According to HSE06, Nb substituting for Ga in ordered Ga<sub>0.875</sub>Al<sub>0.125</sub>As in F-43m, cubic (an ordered alloy, on the 4a site with 4 As neighbours at a mean 2.46 Å) has an emission width at 300 K (electron capture at charge +1) of 0.19 eV. At the DD-RSH-CAM level, Ru on Al's site in Al8SbAs7 in F-43m (an ordered alloy, on the 16e site with 3 As + 1 Sb neighbours at a mean 2.49 Å) shows an emission width at 300 K (electron capture at charge +1) of 0.26 eV. At the HSE06 level, Re on Zr's site in HfZrO4 in P-1 (an ordered alloy) shows an emission width at 300 K (hole capture at charge 0) of 0.74 eV.